[r2SCAN+rVV10] zinc-blende ZnS in F-43m: mean refractive index change per unit pressure = 0.53 10⁻³ per GPa, max. stress optical coefficient (SOC) = 18.82 per TPa, highest AO figure of merit for longitudinal acoustic waves = 2.01 10⁻¹⁵ s³/kg, highest value of the Brillouin figure n⁷p²/(ρv) = 76.0 10⁻⁹ m² s/kg
[r2SCAN+rVV10] cubic barium zirconate in Pm-3m: mean refractive index change per unit pressure = 0.21 10⁻³ per GPa, max. stress optical coefficient (SOC) = 3.65 per TPa, highest AO figure of merit for longitudinal acoustic waves = 0.31 10⁻¹⁵ s³/kg, highest value of the Brillouin figure n⁷p²/(ρv) = 31.9 10⁻⁹ m² s/kg
[r2SCAN+rVV10] In2Ga4O9 in C2/m: mean refractive index change per unit pressure = -2.19 10⁻³ per GPa, max. stress optical coefficient (SOC) = 5.19 per TPa, highest AO figure of merit for longitudinal acoustic waves = 1.57 10⁻¹⁵ s³/kg, highest value of the Brillouin figure n⁷p²/(ρv) = 32.5 10⁻⁹ m² s/kg
[r2SCAN+rVV10] Zn5Se4S in I-4: mean refractive index change per unit pressure = -2.04 10⁻³ per GPa, max. stress optical coefficient (SOC) = 21.3 per TPa, highest AO figure of merit for longitudinal acoustic waves = 4.80 10⁻¹⁵ s³/kg, highest value of the Brillouin figure n⁷p²/(ρv) = 31.6 10⁻⁹ m² s/kg